When 2H-ZnS is calculated with DFT (PBE) (remark: doubtful: it includes the strain energy of another functional's geometry), the formation energy per atom is -0.79 eV atom⁻¹. Experiment gives ZnS (zincblende, F-43m) a formation enthalpy of -206 kJ/mol (298.15 K).
When rocksalt AgCl is calculated with WC (remark: doubtful: it includes the strain energy of another functional's geometry), the formation energy per atom is -0.42 eV atom⁻¹. Measurements on it find a formation enthalpy of -127 kJ/mol, or -0.6581 eV/atom (cubic, 298 K).
When InGa₃C₃ [P6̄m2, #187] is calculated with PET-OMat-S (machine-learned potential), the formation energy per atom is 0.65 eV atom⁻¹.
When ZrWMo₂Se₂Te₆ [Pm, #6] is calculated with DFT (PBEsol) (remark: doubtful: it includes the strain energy of another functional's geometry), the formation energy per atom is -0.41 eV atom⁻¹.
When HgTe [F4̄3m, #216] is calculated with MS2 (remark: doubtful: it includes the strain energy of another functional's geometry), the formation energy per atom is -0.16 eV atom⁻¹. As measured, it has a formation enthalpy of -32.2 kJ/mol (cubic, 298 K).
We ran DFT (PBE) on Ti2Mo2CN [I-4m2] and found that its formation energy per atom is -0.60 eV atom⁻¹.
When ordered Mg₀.₅Zn₀.₅O [R3m, #160] is calculated with r²SCAN+rVV10, the formation energy per atom is -2.26 eV atom⁻¹.
When ordered In₀.₅Ga₀.₅Se [Cm, #8] is calculated with DFT (r2SCAN) (remark: doubtful: it includes the strain energy of another functional's geometry), the formation energy per atom is -0.66 eV atom⁻¹.